Simulation summary

Formula & Symmetry & System & Functional & Remark & Result \\
\hline
Cd$_{2}$TaNbO$_{7}$ & Cm & - & HSE06 & - & absorption edge at α = 10 μm⁻¹ 5.029 eV; reflectance R at λ = 589 nm 10.43 %; optical constant n at 589 nm 1.954; optical extinction coefficient at a wavelength of 589 nm 0.000; optical constant n at 193 nm 2.263; optical extinction coefficient at a wavelength of 193 nm 0.695 \\
VHf$_{2}$TaC$_{4}$ & R$\bar{3}$m & - & LDA & doubtful: it includes the strain energy of another functional's geometry & formation energy -0.78 eV atom⁻¹ \\
Ag$_{3}$GaAl$_{2}$ & Pmmn & neutral Al vacancy (VAl), 24-atom cell & mBEEF & - & density of states N(E) averaged over approximately E$_{F}$ ± 0.4 eV 0.278 states/eV per atom \\
Ca$_{2}$YCu$_{2}$ & P4/mbm & Cu-site Co (CoCu), 1 in 12 & r2SCAN & - & unit-cell parameter a 7.434 Å; lattice constant c 4.489 Å; mean shortest interatomic distance from the doping site 2.413 Å; per-atom volume change ΔV/V$_{0}$ -0.934 % \\
Zr2TiSiO8 & Cmm2 & Bi substituting for Zr (site 1 of 2), 1 in 8 & AM05 & - & total magnetization of the cell 0.986 μB; largest local magnetic moment (spin contribution) 0.176 μB \\
(0001)-oriented lithium arsenide surface & P6$_{3}$/mmc & 15.6 Å film & PBEsol & - & conduction band minimum below the vacuum level 2.12 eV \\
In$_{5}$SnSe$_{6}$ & Cm & far pair & LDA & doubtful: the average over energy may be far from the value at the Fermi level itself, and can even change the other way & density of states N(E) averaged over approximately E$_{F}$ ± 0.4 eV 0.181 states/eV per atom \\
(100)-oriented Hf$_{5}$N$_{4}$ surface & I4/m & 7.1 Å film & BLYP & - & work function φ 2.00 eV \\
CrCo$_{8}$ & I4/mmm & - & r2SCAN & doubtful: the cells may be in different spin or electronic states, so their differences needn't come from the stated change & net magnetic moment μ 1.85 μ_B/atom \\
Zr$_{4}$GaSi & P4/mcc & - & r2SCAN & - & density of states N(E) averaged over approximately E$_{F}$ ± 0.4 eV 0.762 states/eV per atom \\
LaZn2GaAl & Imm2 & (100) surface, 10.5 Å film & r2SCAN & - & work function φ 3.88 eV \\
rhombohedral chromium(III) chloride & R$\bar{3}$ & 2D sheet, 1 layer & HSE06 & - & largest local magnetic moment (spin contribution) 3.005 μB \\
InGaAlN3 & P63mc & - & r2SCAN+rVV10 & - & calculated widest gap in the density of states around E$_{F}$ 1.314 eV; calculated energy of the lowest unoccupied state relative to the highest occupied state 1.314 eV \\
Sc$_{2}$CuS & - & (110) slab, about 10 Å thick (on the ordered crystal's own axes), with Lu for the outermost Sc & BEEF-vdW & - & density of states N(E) averaged over approximately E$_{F}$ ± 0.2 eV 0.749 states/eV per atom \\
Pd3AuZn4 & P4/mmm & Cu substituting for Au, 1 in 4 & GAM & doubtful: it includes the strain energy of another functional's geometry & substitutional energy 0.21 eV \\
ordered Cd$_{0.5}$Hg$_{0.5}$S & - & (100) slab, about 10 Å thick ({110} on the underlying cubic axes) & PBEsol & - & unit-cell parameter a 4.141 Å; lattice constant b 11.67 Å; nearest-neighbor distance averaged over all atoms 2.487 Å; thickness t measured between outermost atomic centres 8.632 Å \\
HfSnSSe$_{3}$ & Pm & - & MS-B86bl & - & calculated band gap 0.00 eV \\
(001)-oriented Ir$_{6}$NiGa$_{5}$ surface & Immm & 6.4 Å film & HSE06 & doubtful: it includes the strain energy of another functional's geometry & γ$_{surf}$ 1.83 J/m2 \\
PtPd & P$\bar{6}$m2 & neutral Pd vacancy (VPd), 36-atom cell & r2SCAN & - & average outward displacement of the defect's nearest neighbors -0.055 Å; greatest distance moved by any host atom 0.073 Å \\
MgCd2STe2 & Imm2 & (010) surface, 6.6 Å film & HSE06 & - & calculated band gap 2.55 eV \\
BaMgAu & P31m & neutral native Mg interstitial ($\mathrm{Mg_{i}}$), 27-atom cell & PBEsol & - & density of states N(E) averaged over approximately E$_{F}$ ± 0.4 eV 0.622 states/eV per atom \\
(110)-oriented Mg$_{4}$RhNi surface & P4/mmm & 8.8 Å film & HSE06 & doubtful & work function φ 3.96 eV \\
Fe$_{3}$Ir$_{3}$Co$_{8}$ & Cmmm & - & r2SCAN & - & V/N 12.0 A^3/atom \\
Hf6VSb2 & P31m & neutral Hf-on-Sb antisite, 27-atom cell, from the pure elements & MACE-MPA-0 (machine-learned potential) & - & E$_{f}$ 2.74 eV \\
CdSbP & C2 & - & HSE06 & - & shortest interatomic distance 2.205 Å \\
PrAlH6 & R-3m & (11-20) surface, 9.4 Å film & PBEsol & - & distance between the top and bottom atomic planes of the slab 8.619 Å; shortest interatomic distance 1.707 Å \\
Rb$_{2}$PdH$_{2}$ & I4/mmm & - & PBEsol & - & incompressibility 16 GPa \\
(010)-oriented Ag$_{3}$BrI$_{2}$ surface & Imm2 & 13.5 Å film & TASK & - & ionization potential 6.21 eV \\
CsRu2P2 & I4/mmm & - & HSE06 & - & calculated band gap 0.00 eV \\
V$_{2}$CrGaO$_{6}$ & R3 & vanadium-site Ni ($\mathrm{Ni_{V}}$) (site 1 of 2), 1 in 8 & r2SCAN+rVV10 & - & substitutional energy 2.95 eV \\
ordered Cd$_{0.75}$Zn$_{0.25}$Te & I$\bar{4}$2m & - & PBEsol & - & incompressibility 44 GPa \\
(11$\bar{2}$0)-oriented Nb$_{4}$InC$_{2}$Se surface & P$\bar{6}$m2 & 6.5 Å film & r2SCAN & - & γ$_{surf}$ 2.03 J/m2 \\